Compound & Case & Method & Remark & Result \\
\hline
non-crystalline In-Ga oxide of metal composition In:Ga = 3:1 & O atom (bonded to 3 In; 3.42 Å from the defect) at an O vacancy holding one H (charge +1; as H on metal; the missing O was bonded to 3 In; nearest metals In at 2.2 Å, In at 2.5 Å, In at 2.6 Å, In at 2.8 Å and Ga at 3.0 Å) & HSE06 on r2SCAN geometries & such values missed their lab check; a learned potential made the glass & quadrupole coupling C_Q of ¹⁷O 4.97 MHz \\
amorphous Ga-Zn oxide (Ga:Zn = 1:2) & Zn atom (bonded to 4 O; 3.51 Å from the defect) at an O vacancy with one H 2.1 Å away (charge +1; as H on metal; the missing O was bonded to 3 Ga; the metals nearest to the vacant site are Ga at 1.9 Å, Ga at 2.2 Å, Ga at 2.4 Å, Zn at 2.6 Å and Zn at 2.7 Å) & r²SCAN & not checked against measurements; a learned potential made the glass; without the cell's charged background, about 0.2 eV higher per unit of positive charge; with the core hole its sign may differ & initial-state Zn 1s binding-energy shift (relative to its element's mean in the defect-free film) 0.35 eV; initial-state Zn 1s binding-energy shift (relative to the same atom without the defect) 0.04 eV \\
α-cristobalite SiO2(101) with 4.9 single silanols per nm² & band of the Si-O stretch of OH bonded to Si (one mode per cell) at the reacting site after the step O-H* + Hf(NEt2)4 → O-Hf(NEt2)3* + HNEt2, 1.6 nm² cell & GGA-PBEsol & such values missed their lab check in r2SCAN+rVV10; the product may have lower forms & harmonic wavenumber 970 cm-1 \\
initially adsorbate-free p(2×2) asymmetric-dimer Si(100) slab with Cl added at an areal density of 10.2 nm⁻² & one impact of a neutral 5 eV H atom, incident along the normal, aimed at a point 0.1 Å from the highest Si atom, on a line that passes 1.85 Å from Cl 1.0 Å above the top and 0.10 Å from Si at the top, slab at 0 K, depths below the host's highest atom, negative above it & r2SCAN molecular dynamics & one trajectory, not a mean & kinetic energy of the slab (at 13.1 fs) 0.43 eV; kinetic energy of the slab (at 15.3 fs) 0.37 eV; kinetic energy of the slab (at 17.5 fs) 0.29 eV; kinetic energy of the slab (at 58.5 fs) 0.13 eV \\